Computed values

At the DFT-r2SCAN level, Cu3Ge4ReO12 [R-3] shows a mass density of 7.33 g cm⁻³, an E_compound − E_competing phases of 241 meV/atom and a crystal binding energy relative to isolated atoms of 4.72 eV per atom. At the DFT-r2SCAN level, RbNiO [Cmcm] shows a mass density of 3.92 g cm⁻³ and a crystal binding energy relative to isolated atoms of 3.77 eV per atom. According to DFT-PBE, monoclinic FeNbO4 [P2/c] has a mass density of 5.28 g cm⁻³, an E_compound − E_competing phases of 47 meV/atom and a crystal binding energy relative to isolated atoms of 6.11 eV per atom. At the DFT-r2SCAN level, Pt3Ga5Sn [P3m1] shows a mass density of 10.61 g cm⁻³, an E_compound − E_competing phases of 9 meV/atom, a crystal binding energy relative to isolated atoms of 4.42 eV per atom and a N(E_F) of 0.38 per eV per atom. At the DFT-r2SCAN level, Ti9N [P6322] shows a mass density of 4.63 g cm⁻³, an E_compound − E_competing phases of 22 meV/atom, a crystal binding energy relative to isolated atoms of 5.11 eV per atom and a N(E_F) of 0.82 per eV per atom. At the DFT-r2SCAN level, La2Rh3Si5 [Ibam] shows a mass density of 6.90 g cm⁻³, an E_compound − E_competing phases of -1 meV/atom, a crystal binding energy relative to isolated atoms of 5.75 eV per atom and a N(E_F) of 0.49 per eV per atom. According to r²SCAN+rVV10, Cu2BeI4 [I-4] has a mass density of 5.41 g cm⁻³, an E_compound − E_competing phases of 18 meV/atom and a crystal binding energy relative to isolated atoms of 2.94 eV per atom. According to DFT-r2SCAN, NaBa2Ag3S4 [P-4m2] has a mass density of 5.39 g cm⁻³, an E_compound − E_competing phases of 67 meV/atom and a crystal binding energy relative to isolated atoms of 3.74 eV per atom. At the r²SCAN+rVV10 level, scheelite SrWO4 [I41/a] shows a mass density of 6.44 g cm⁻³, an E_compound − E_competing phases of -106 meV/atom and a crystal binding energy relative to isolated atoms of 6.55 eV per atom. Measurements on it find a density of 6.35 g/cm³ (scheelite, calculated from X-ray cell). According to DFT-PBE, Ti6RhIr [P2/m] (spin-paired calculation) has a mass density of 7.63 g cm⁻³, a crystal binding energy relative to isolated atoms of 6.09 eV per atom and a N(E_F) of 1.42 per eV per atom. According to DFT-r2SCAN, K2TlTaS4 [I-42m] has a mass density of 4.22 g cm⁻³, an E_compound − E_competing phases of 18 meV/atom and a crystal binding energy relative to isolated atoms of 4.19 eV per atom. According to r²SCAN+rVV10, Cs3AlCl6 [C2/m] has a mass density of 3.09 g cm⁻³ and a crystal binding energy relative to isolated atoms of 3.54 eV per atom. According to r²SCAN+U, MnO [P42/mnm] has a mass density of 4.22 g cm⁻³ and an E_compound − E_competing phases of 36 meV/atom. Experiment gives MnO (manganosite, Fm-3m) a density of 5.36 g/cm³ (specific gravity of mineral). According to DFT-r2SCAN, pyrite-type ZnO2 has a mass density of 5.59 g cm⁻³, an E_compound − E_competing phases of 213 meV/atom and a crystal binding energy relative to isolated atoms of 3.27 eV per atom. In the lab, it shows a density of 5.6 g/cm³ (cubic, X-ray density, Z = 4). According to r²SCAN+rVV10, CrO2Cl2 [P21] has a mass density of 2.51 g cm⁻³, an E_compound − E_competing phases of 94 meV/atom and a crystal binding energy relative to isolated atoms of 3.75 eV per atom. At the r²SCAN+D4 level, stibnite-type BiSbSe3 shows a mass density of 6.60 g cm⁻³ and an E_compound − E_competing phases of 10 meV/atom. At the DFT-r2SCAN level, VB2 [R-3m] shows a mass density of 4.85 g cm⁻³, an E_compound − E_competing phases of 97 meV/atom, a crystal binding energy relative to isolated atoms of 6.36 eV per atom and a N(E_F) of 0.15 per eV per atom. In experiments on VB2 (AlB2 type, P6/mmm), the density is 5.1 g/cm³ (X-ray density). In experiments on VB2 (P6/mmm), the cohesive energy is 438.2 kcal/mol, or 6.334 eV per atom (derived from formation enthalpy at 298 K). At the r²SCAN+rVV10 level, KIr3Te6 [R-3] (spin-paired calculation) shows a mass density of 7.18 g cm⁻³, a crystal binding energy relative to isolated atoms of 4.24 eV per atom and a N(E_F) of 0.628 per eV per atom. According to DFT-PBEsol, CsPaF6 [Cmme] has a mass density of 5.08 g cm⁻³. At the r²SCAN+U level, Na2CuFeO4 [P-1] shows a mass density of 4.45 g cm⁻³ and an E_compound − E_competing phases of 51 meV/atom. According to DFT-r2SCAN, Ac3Bi2Sb [P-3m1] has a mass density of 8.34 g cm⁻³, an E_compound − E_competing phases of 1 meV/atom, a crystal binding energy relative to isolated atoms of 4.32 eV per atom and a N(E_F) of 0.018 per eV per atom. At the DFT-PBE level, Li2BaSiTe4 [I-42m] shows a mass density of 4.46 g cm⁻³, an E_compound − E_competing phases of -23 meV/atom and a crystal binding energy relative to isolated atoms of 3.32 eV per atom. At the DFT-r2SCAN level, CaPt [Pm-3m] shows a mass density of 9.39 g cm⁻³, a crystal binding energy relative to isolated atoms of 4.80 eV per atom and a N(E_F) of 0.24 per eV per atom. At the DFT-r2SCAN level, Ba2YAlO5 [P21/m] shows a mass density of 5.41 g cm⁻³, an E_compound − E_competing phases of -6 meV/atom and a crystal binding energy relative to isolated atoms of 6.24 eV per atom.